Computed values

transition-state theory on rev-vdW-DF2//r2SCAN+rVV10 predicts that the reaction MoCl5 → MoCl4* + Cl* at a full inhibitor layer of 1-hexyne (bound by BuCCH → C6H9* + ½ H2; 5.4 per nm²), less one molecule per cell, on pristine W(110) (1.48 nm² cell, gas at 10 Pa) (remark: not checked against measurements; an unconfirmed saddle; other bonds change too; the adsorbed precursor is ionized, so this holds only at about one per cell; the inhibitors move aside, over an unknown barrier; the top may be a constrained point on the way into the layer; with estimated vibrations) has a log10 of the forward rate constant from the adsorbed state (s⁻¹) at 400 °C of 8.0.
transition-state theory on r2SCAN+rVV10 gives the reaction [C7H5O2]* + HfCl4 → Cl* + [C7H5O2]HfCl3 at a full inhibitor layer of benzoic acid (bound by PhCOOH + OH* → C7H5O2* + H2O; 3.4 per nm²) on amorphous SiO2 with 4.1 OH per nm² (1.45 nm² cell, gas at 10 Pa) (remark: not checked against measurements; an unconfirmed saddle; one patch of a glass that a learned potential made; the slab has a lower form; with estimated vibrations) an Arrhenius activation energy of the surface reaction starting from the adsorbed state at 250 °C of 1.35 eV, a log10 of the forward prefactor in s⁻¹ at 250 °C, with the adsorbed state as the initial state of 13.1, a log10 of the forward rate constant from the adsorbed state (s⁻¹) at 250 °C of 0.1, a base-10 logarithm of the reverse rate coefficient in s⁻¹ at 250 °C of 5.9 and a base-10 logarithm of the reactive sticking coefficient, 250 °C of -8.0.
r2SCAN+rVV10 predicts that the reaction [C5H7O2]* + HfCp(OMe)3 → OMe* + [C5H7O2]Hf(C5H5)(OMe)2* (HfCp(OMe)3 = (cyclopentadienyl)trimethoxohafnium) at a full inhibitor layer of acetylacetone (enol) (bound by Hacac → C5H7O2* + ½ H2; 2.7 per nm²) on pristine Cu(111) (1.48 nm² cell) (remark: an unconfirmed saddle) has a Bader partial charge on the reacting Cu atom in the transition-state structure of 0.26 e and a Bader partial charge on the reacting Hf atom in the transition-state structure of 2.58 e.
HSE06-D3(BJ)//r2SCAN+rVV10 gives the reaction Co(C5H5)* + H2 → CoH* + CpH on amorphous Al2O3 surface with an OH density of 7.2 nm⁻² and chemisorbed O-Co(C5H5)* formed when cobaltocene reacts at O-H* and releases CpH (1.11 nm² cell) (remark: not checked against measurements; a spin crossing wasn't calculated; its electronic state is in doubt; one patch of a glass that a learned potential made; the precursor's own reaction is doubtful; the reference surface isn't in its lowest form; the reference surface relaxed to a lower form; the slab has a lower form; the surface rearranged as it relaxed) a TS energy relative to separated reactants of 1.32 eV.
RPBE//r2SCAN+rVV10 predicts that the reaction C5H9O2* + H2 → tBuCOOH + H* at a full inhibitor layer of pivalic acid (bound by tBuCOOH → C5H9O2* + ½ H2; 3.9 per nm²) on clean TiN(100) (1.78 nm² cell) (remark: r2SCAN+rVV10 missed its lab check on layers' densities and losses; a higher saddle may lie on the way; the reference surface relaxed to a lower form) has an activation energy Ea referenced to the adsorbed state of 1.66 eV and a TS energy relative to separated reactants of 1.87 eV.
r2SCAN+rVV10 predicts that tetrakis(dimethylamido)hafnium adsorbed on a full inhibitor layer of aniline (bound by aniline → C6H6N* + ½ H2; 3.9 per nm²), less one molecule per cell, on (2×1)-O/Mo(110) with 1/2 ML of O at 3-fold sites (1.82 nm² cell) (remark: not checked against measurements) has an energy of molecular adsorption, with negative values meaning bound of -0.92 eV.
optB88-vdW//r2SCAN+rVV10 gives the reaction [C5H7O2]* + MoCl5 → Cl* + [C5H7O2]MoCl4* at a full inhibitor layer of acetylacetone (enol) (bound by Hacac + OH* → C5H7O2* + H2O; 3.3 per nm²) on amorphous HfO2 with 6.7 OH per nm² (1.19 nm² cell) (remark: not checked against measurements; an electron may have moved between the precursor and the surface; one patch of a glass that a learned potential made; the adsorbed precursor is ionized, so this holds only at about one per cell) an activation energy Ea referenced to the adsorbed state of 1.46 eV.
transition-state theory on optB88-vdW//r2SCAN+rVV10 gives the reaction [C6H5N]H* + Ru(EtCp)2 → [C6H5N]Ru(EtCp)* + EtCpH (Ru(EtCp)2 = bis(ethylcyclopentadienyl)ruthenium) at a full inhibitor layer of aniline (bound by aniline + OH* → C6H6N* + H2O; 2.7 per nm²), less one molecule per cell, on amorphous MoO3 with 4.1 OH per nm² (a model of molybdenum's native oxide) (1.46 nm² cell, gas at 10 Pa) (remark: not checked against measurements; one patch of a glass that a learned potential made; other bonds change too; with estimated vibrations) a log10 of the site-normalised net rate (s⁻¹) at 150 °C, parallel reactions not considered of -13.6, a log10 of the site-normalised net rate (s⁻¹) at 250 °C, parallel reactions not considered of -11.2 and a log10 of the site-normalised net rate (s⁻¹) at 350 °C, parallel reactions not considered of -9.6.